1. O vacancy decorated with 2 F atoms near the (001) interface of monoclinic HfO<sub>2</sub> on amorphous SiO<sub>2</sub>, 2.0 angstroms inside the SiO<sub>2</sub> (amorphous) from interface 1: r2SCAN (remark: one site in one model; shallow levels aren't counted) stable charge across the gap of monoclinic HfO2 0.00 e